When a (100) film of SrAl4 (about 9 Å thick, with La for the outermost Sr) is calculated with DFT-PBEsol, the ⟨dNN⟩ is 2.791 Å, the distance between the outermost atomic planes is 6.922 Å and the substituent–host nearest-neighbor distance in the film is 3.257 Å.
When the (100) surface of orthorhombic NiGe (Pnma) (5.4 Å film) is calculated with DFT-PBE, the ⟨dNN⟩ is 2.358 Å, the vertical distance between the film's topmost and bottommost nuclei is 4.813 Å and the minimum interatomic distance is 2.317 Å.
We ran DFT-PBEsol on CoCu2(0 0 1) (I4/mmm) (slab thickness = 5.5 Å) and found that its ⟨dNN⟩ is 2.449 Å, its vertical distance between the film's topmost and bottommost nuclei is 3.558 Å and its minimum interatomic distance is 2.449 Å.
When O3-NaScO2(11-20) (R-3m) (slab thickness = 4.7 Å) is calculated with DFT-PBEsol, the ⟨dNN⟩ is 2.108 Å, the vertical distance between the film's topmost and bottommost nuclei is 3.218 Å and the minimum interatomic distance is 1.980 Å.
We ran DFT-PBEsol on a (001) film of InI (about 12 Å thick, with Tl for the outermost In) and found that its ⟨dNN⟩ is 3.236 Å, its distance between the outermost atomic planes is 9.408 Å and its substituent–host nearest-neighbor distance in the film is 3.333 Å.
When ZrGa2(0 1 0) (Cmmm) (slab thickness = 6.5 Å) is calculated with DFT-PBE, the ⟨dNN⟩ is 2.827 Å, the vertical distance between the film's topmost and bottommost nuclei is 4.512 Å and the minimum interatomic distance is 2.776 Å.
When NbW(1 0 0) (Cmmm) (slab thickness = 11.2 Å) is calculated with DFT-PBEsol, the ⟨dNN⟩ is 2.698 Å, the vertical distance between the film's topmost and bottommost nuclei is 9.538 Å and the minimum interatomic distance is 2.621 Å.
We ran PBE+D3(BJ) on a two-dimensional (2D) nanosheet of Hg3AsSe4I (P63mc) (layer number N = 1) and found that its ⟨dNN⟩ is 2.575 Å, its distance between the outermost atomic planes is 3.618 Å and its unit-cell parameter a is 7.665 Å.
We ran DFT-PBEsol on MoC(1 1 0) (F-43m) (slab thickness = 4.9 Å) and found that its ⟨dNN⟩ is 1.952 Å, its vertical distance between the film's topmost and bottommost nuclei is 3.705 Å and its minimum interatomic distance is 1.903 Å.
We ran DFT-PBE on In2GaAs2Sb(11-20) (P3m1) (slab thickness = 6.6 Å) and found that its ⟨dNN⟩ is 2.616 Å, its vertical distance between the film's topmost and bottommost nuclei is 5.330 Å and its minimum interatomic distance is 2.458 Å.
We ran DFT-PBE on a (0001) film of Co (about 14 Å thick, with Pd for the outermost Co) and found that its ⟨dNN⟩ is 2.466 Å, its distance between the outermost atomic planes is 12.51 Å and its substituent–host nearest-neighbor distance in the film is 2.673 Å.
We ran DFT-PBEsol on the (111) surface of L12 Fe3Ni (Pm-3m) (4.0 Å film) and found that its ⟨dNN⟩ is 2.464 Å, its vertical distance between the film's topmost and bottommost nuclei is 2.103 Å and its minimum interatomic distance is 2.464 Å.
When orthorhombic RhGe(0 0 1) (slab thickness = 12.9 Å) is calculated with DFT-PBEsol, the ⟨dNN⟩ is 2.443 Å, the vertical distance between the film's topmost and bottommost nuclei is 11.76 Å and the minimum interatomic distance is 2.422 Å.
When the (11-20) surface of KSn2AsBr2 (P-6m2) (8.3 Å film) is calculated with DFT-r2SCAN, the ⟨dNN⟩ is 2.929 Å, the vertical distance between the film's topmost and bottommost nuclei is 7.269 Å and the minimum interatomic distance is 2.779 Å.
We ran DFT-PBEsol on CdAs(0 1 0) (Pbca) (slab thickness = 7.8 Å) and found that its ⟨dNN⟩ is 2.556 Å, its vertical distance between the film's topmost and bottommost nuclei is 5.496 Å and its minimum interatomic distance is 2.479 Å.
When AuCuSn8(0 1 0) (C222) (slab thickness = 11.6 Å) is calculated with DFT-PBEsol, the ⟨dNN⟩ is 2.736 Å, the vertical distance between the film's topmost and bottommost nuclei is 8.585 Å and the minimum interatomic distance is 2.679 Å.
When omega-phase Zr(0001) (slab thickness = 11.4 Å) is calculated with DFT-r2SCAN, the ⟨dNN⟩ is 2.990 Å, the vertical distance between the film's topmost and bottommost nuclei is 9.122 Å and the minimum interatomic distance is 2.909 Å.
When YInScAlN4(0 1 0) (Cm) (slab thickness = 3.5 Å) is calculated with DFT-PBE, the ⟨dNN⟩ is 1.928 Å, the vertical distance between the film's topmost and bottommost nuclei is 2.369 Å and the minimum interatomic distance is 1.794 Å.
When Fe2CoNi(0 0 1) (Cmcm) (slab thickness = 4.1 Å) is calculated with DFT-PBE, the ⟨dNN⟩ is 2.380 Å, the vertical distance between the film's topmost and bottommost nuclei is 2.201 Å and the minimum interatomic distance is 2.372 Å.
We ran DFT-PBEsol on the (100) surface of Nb2WMo2 (C2/m) (6.5 Å film) and found that its ⟨dNN⟩ is 2.634 Å, its vertical distance between the film's topmost and bottommost nuclei is 4.922 Å and its minimum interatomic distance is 2.621 Å.
When the (0001) surface of ScInO3 (R-3) (14.2 Å film) is calculated with DFT (LDA), the ⟨dNN⟩ is 2.041 Å, the vertical distance between the film's topmost and bottommost nuclei is 12.07 Å and the minimum interatomic distance is 1.967 Å.
We ran DFT-PBEsol on the (010) surface of NbMo (Cmmm) (4.5 Å film) and found that its ⟨dNN⟩ is 2.639 Å, its vertical distance between the film's topmost and bottommost nuclei is 2.270 Å and its minimum interatomic distance is 2.524 Å.
We ran rev-vdW-DF2 on a two-dimensional (2D) nanosheet of MgPbO2 (P4mm) (2 layers thick) and found that its ⟨dNN⟩ is 2.145 Å, its distance between the outermost atomic planes is 24.32 Å and its average layer spacing d_avg is 13.56 Å.
When the (001) surface of NaBiO2 (P21/m) (12.9 Å film) is calculated with DFT-PBE (remark: doubtful: the cells may differ in a second way, such as a distortion that only some of them made, so their differences needn't come from the stated change), the ⟨dNN⟩ is 2.241 Å, the vertical distance between the film's topmost and bottommost nuclei is 8.015 Å and the minimum interatomic distance is 2.112 Å.
We ran DFT-PBE on the (110) surface of bcc Fe (Im-3m) (10.0 Å film) and found that its ⟨dNN⟩ is 2.454 Å, its vertical distance between the film's topmost and bottommost nuclei is 8.059 Å and its minimum interatomic distance is 2.454 Å.
We ran DFT-r2SCAN on gamma-P3N5(1 0 0) (slab thickness = 5.2 Å) and found that its ⟨dNN⟩ is 1.563 Å, its vertical distance between the film's topmost and bottommost nuclei is 5.329 Å and its minimum interatomic distance is 1.528 Å.
We ran DFT-PBEsol on a (101) film of BaCu2As2 (about 8 Å thick (on the ordered crystal's own axes), with Sb for the outermost As) and found that its ⟨dNN⟩ is 2.606 Å, its distance between the outermost atomic planes is 7.358 Å and its substituent–host nearest-neighbor distance in the film is 2.530 Å.
We ran DFT-PBEsol on a (001)-cut slab of Hf2Au (thickness ≈ 12 Å, Zr substituted for the outermost Hf) and found that its ⟨dNN⟩ is 2.913 Å, its distance between the outermost atomic planes is 9.417 Å and its substituent–host nearest-neighbor distance in the film is 2.955 Å.
We ran PBE+D3(BJ) on a two-dimensional (2D) nanosheet of TiBr3 (P-1) (2 layers thick) and found that its ⟨dNN⟩ is 2.545 Å, its distance between the outermost atomic planes is 9.373 Å and its average layer spacing d_avg is 6.253 Å.
We ran DFT-PBE on the (010) surface of HfTiVN3 (Imm2) (6.5 Å film) and found that its ⟨dNN⟩ is 2.073 Å, its vertical distance between the film's topmost and bottommost nuclei is 4.508 Å and its minimum interatomic distance is 1.924 Å.
When the (11-20) surface of Pb5S4Se (R-3m) (4.2 Å film) is calculated with DFT-PBEsol, the ⟨dNN⟩ is 2.708 Å, the vertical distance between the film's topmost and bottommost nuclei is 2.053 Å and the minimum interatomic distance is 2.691 Å.
When thortveitite-type Mg2As2O7(1 1 0) (C2/m) (slab thickness = 10.2 Å) is calculated with DFT-PBEsol, the ⟨dNN⟩ is 1.751 Å, the vertical distance between the film's topmost and bottommost nuclei is 9.493 Å and the minimum interatomic distance is 1.674 Å.